Simulation summary

1. Ta2ScLaO8 (space group Cm, monoclinic): BLYP (remark: doubtful) CBM effective mass 1.53 mₑ
2. NbTaY2O8 (space group Immm, orthorhombic): DFT (PBE) largest Ta–ligand distance in the first coordination shell 2.057 Å
3. Co2LiNaO4 (space group Pmm2, orthorhombic), -2.4% [001] uniaxial strain, lateral dimensions fixed: DFT (PBEsol) strain-induced change in total energy 1.767 meV per atom, uniaxial stress (+ tensile, − compressive) -1.960 GPa
4. Hf5S6Se4 (space group P3m1, trigonal), ε_biax = -1% in the (0001) plane: PBE+D3(BJ) lattice parameter a 3.613 Å, c-axis length 29.51 Å, ρ_calc 6.971 g cm⁻³, average nearest-neighbor distance ⟨dNN⟩ 2.576 Å, shortest S nearest-neighbour distance 2.529 Å, largest S–ligand distance in the first coordination shell 2.544 Å
5. Pd3Co2Si10 (space group I4/mmm, tetragonal), ε_biax = +1.6% in the (001) plane: DFT (PBEsol) mean density of states in a window of roughly ±0.4 eV centred on EF 0.248 states/eV per atom, average of the two in-plane principal stresses (tension taken as positive) 1.712 GPa
6. L12 Ni3Cu: revPBE net magnetic moment μ 0.4 μ_B/atom
7. GeSb2Se4, two-dimensional crystal: HSE06 hybrid DFT (remark: doubtful) electron affinity 5.3 eV
8. MoW3Se4Te4 (space group Pmm2, orthorhombic), [001] axis strained uniaxially by -1%: HSE06 hybrid DFT calculated Eg 1.2 eV